DFT results

[MACE-MPA-0 (machine-learned potential)] monoclinic SbGaAl2N4 (Pm): mean atomic volume = 13.0 A^3/atom
[GGA-PBE] orthorhombic ZrGeSi2O8 (Cmm2): calculated Eg = 2.51 eV
[GGA-PBEsol] LaYAl2O6 (P4/mmm) (remark: doubtful: it includes the strain energy of another functional's geometry): formation energy = -3.30 eV per atom
[GGA-PBE] rhombohedral ScIn2GaO6 (R3): hole effective mass (harmonic mean over directions) = 2.040 mₑ, polycrystalline shear modulus in the Voigt-Reuss-Hill approximation = 66.54 GPa, Young's modulus (Voigt–Reuss–Hill average) = 175.8 GPa, C11 = 282.3 GPa, C12 = 140.9 GPa